* α-cristobalite SiO2, (001) facet, 8.8 Å film: PBE+D3(BJ) ionization potential (IP) 8.05 eV [experimental value: SiO2 (amorphous): ionisation energy 9.4 eV]
* 1T-HfSe2 in P-3m1, sheet, 1 layer: r2SCAN meta-GGA ionization potential (IP) 5.82 eV
* rocksalt PbTe in Fm-3m, cubic, (110) facet, 13.9 Å film: HSE06@PBE ionization potential (IP) 5.06 eV [experimental value: PbTe (Fm-3m): ionisation energy 5 eV (sum of gap and electron affinity)]
* CdI2-type HfS2, two-dimensional structure, 4 layers: HSE06 hybrid DFT ionization potential (IP) 6.86 eV